Crystal  Space group  System  Theory  Remark  Result  measured
Hg5S2Se3  Imm2  -  DFT-r2SCAN  -  lowest Γ-point phonon frequency excluding acoustic modes (imaginary reported as negative) 15.05 cm-1  -
TiNb5W2Al4  I4mm, no. 107  -  AM05  -  N(E) within ~0.4 eV of EF 0.761 states/eV per atom  -
BaSr3N4Cl2  P1  -  DFT-r2SCAN  -  crystal density 4.198 g/cm^3; mean nearest-neighbor separation 2.101 angstrom; lattice parameter along the a axis 4.159 angstrom; b 6.881 angstrom; c lattice constant 7.723 angstrom; avg. distance from Sr to its 5 NNs 2.640 angstrom  -
iron platinum  Amm2, no. 38  -  PBEsol+DMFT  -  theoretical band gap 0.00 eV  FePt (P4/mmm): band gap 0 eV (metallic, no gap)
YBS3  C2/m, no. 12  -  DFT-r2SCAN  -  Y-site bond length averaged over the 8 nearest neighbours 2.882 angstrom  -
SrSi4O9  P-6c2, no. 188  -  DFT-r2SCAN  -  mean atomic volume 11.9 Å^3/atom  -
Hf2NbC3  P-3m1, no. 164  +1.6% strain along [0001], no Poisson relaxation  MACE-MPA-0 (machine-learned potential)  without LO-TO splitting  highest phonon wavenumber at q = 0 (without LO–TO splitting) 619 cm-1  -
TiAgAu  I4mm, no. 107  -  BEEF-vdW  -  stiffness matrix element C33 174.1 GPa; stiffness matrix element C44 63.44 GPa; max. atomic spin moment ms 0.455 μ_B  -